Task: estimate the r2SCAN result for the bcc Mo Σ19 (116)[1-10] symmetric tilt grain boundary containing Sb (one solute atom per 0.61 nm²) (remark: not checked against measurements).
Answer: free-surface segregation energy, ΔE_seg^FS, relative to substitutional solute in bulk Mo, for the lowest-energy site on either fracture surface (negative = segregation favored) -3.43 eV